PBEsol on rescaled r²SCAN geometries predicts that an additional C atom in a-W2C (in one cell, at the highest saddle of the easiest endless path, with nearby atoms W 1.91, W 1.92, W 2.10, W 2.40 Å away, without zero-point energy) (remark: not checked against measurements; exchange with the host's own atoms wasn't searched, and may be easier; for H in metallic glasses such barriers are mostly above the measured ones; a learned potential made the glass) has an activation energy of permeation (per atom, from diamond) of 2.43 eV and an activation energy of diffusion of 2.66 eV. PBE0-D3(BJ) on r²SCAN+rVV10 geometries gives the reaction Si-N + CH3OH → Si-OCH3 + H-N of one molecule with one Si-N bond in non-crystalline Si2N2O (at one 1.73 Å bond picked for a low transition state, with the attacked Si bonded to 1 O and 3 N, and the leaving N to 3 Si at angles of 93° and 156° to the bond) (remark: the same calculation in r2SCAN+rVV10 missed its lab check on reaction energies; a learned potential made the glass; the attacked bond doesn't fully break) a reaction energy (from the free gas and the empty glass, negative if favourable) of -0.07 eV. DD-RSH-CAM predicts that a Ce atom occupying a Zr lattice site in monoclinic ZrO2 (remark: a further charge may be stable; not checked against measurements) has a highest stable charge of 0.00 e. HSE06 gives Pt on Al's site in α-Al2O3 (R-3c) (charge -3, Pt relaxed off the site) an on-site force constant of Pt (softest direction) of 9.6 eV/Å², an on-site force constant of Pt (intermediate direction) of 15.8 eV/Å² and an on-site force constant of Pt (stiffest direction) of 38.6 eV/Å². r²SCAN+rVV10 predicts that a polar o-phase (Pca21) Hf0.5Zr0.5O2 (101) film with 8 layers of metal ions and vacuum on both sides (polar axis c, Hf and Zr in alternate planes, with 3 H2O taken up on each face per 37 Å² cell) (remark: not checked against measurements; includes the effect of the field from its faces' net charge; it may have no barrier to the lower form; only metastable) has an excess stress per face along the cell's 5.04 Å edge (positive if tensile) of -1.12 N/m and an excess stress per face perpendicular to the cell's 5.04 Å edge (positive if tensile) of -0.50 N/m. r²SCAN gives an H atom (neighbours In at 1.78 Å (which has 5 O), In at 2.17 Å (5 O); nearest O at 2.21 and 2.50 Å) at interstitial H (charge -1; as H on metal; nearest metals In at 1.8 Å, In at 2.2 Å, Zn at 2.8 Å, In at 3.2 Å and Ga at 3.4 Å) in a-InGaZnO (In:Ga:Zn = 3:2:1) (remark: such values missed their lab check, which had only other elements; a learned potential made the glass; usually not the lowest form at this charge) a quadrupole coupling C_Q of ²H of 0.049 MHz and a field-gradient asymmetry η of 0.37. HSE06-D3(BJ)//r²SCAN+rVV10 gives the etch step (*Si)3CF + HF(g) → (*Si)2CHF + *SiF (HF breaking the C-Si back bond) on 4H-SiC(000-1):F (1 F per top C) (0.98 nm² cell) (remark: on the hexagonally stacked one of this polytype's two terraces; other bonds change too) a calculated gap of the thin slab with its surface states (at the transition state) of 2.97 eV. r²SCAN+rVV10 predicts that a shorted capacitor with a tetragonal PbTiO3 (001) ferroelectric layer (P4mm) on SrRuO3(001) with SrO termination and under Pt(001) (17 cation planes thick, ending in TiO2, cubic perovskite SrRuO3 and fcc Pt strained to fit the film, abrupt single-domain model, polarized away from the top interface) (remark: not checked against measurements; carriers spilled into the film in r2SCAN+rVV10, so barriers and fields reflect a pinned band edge, not the interface) has an out-of-plane electric field in the film (negative if it opposes the polarization) of -3.3 MV/cm.